Calculated properties

CH2CHCH2/Ru(0001) (supercell area of 1.02 nm²) was studied in r2SCAN+rVV10//rev-vdW-DF2, where its mean formation energy per adsorbate (6.9 per nm², against CH4(g) and H2(g)) equals 3.10 eV. an adlayer of CH3O on Si-terminated C49-TiSi2(021) (axes a < c < b) (1.36 nm² cell) was studied in rev-vdW-DF2 (remark: not checked against measurements; the surface itself rearranges), where its mean formation energy per adsorbate (8.8 per nm², against CH4(g), H2O(g) and H2(g)) equals 0.07 eV and its mean formation energy per adsorbate (9.6 per nm², against CH4(g), H2O(g) and H2(g)) equals 0.15 eV. an adlayer of CH3C on Mo(321) (1.11 nm² cell) was studied in rev-vdW-DF2, where its mean formation energy per adsorbate (0.9 per nm², against CH4(g) and H2(g)) equals 0.87 eV, its mean formation energy per adsorbate (2.7 per nm², against CH4(g) and H2(g)) equals 0.82 eV, its mean formation energy per adsorbate (4.5 per nm², against CH4(g) and H2(g)) equals 0.83 eV, its mean formation energy per adsorbate (5.4 per nm², against CH4(g) and H2(g)) equals 0.83 eV, its mean formation energy per adsorbate (7.2 per nm², against CH4(g) and H2(g)) equals 0.96 eV and its mean formation energy per adsorbate (9.0 per nm², against CH4(g) and H2(g)) equals 1.18 eV. the CH overlayer on tetragonal MoSi2(110) (mixed Mo/Si termination) (supercell area of 1.25 nm²) was studied in r2SCAN+rVV10//rev-vdW-DF2 (remark: not checked against measurements; the surface itself rearranges), where its mean formation energy per adsorbate (8.8 per nm², against CH4(g) and H2(g)) equals 1.59 eV.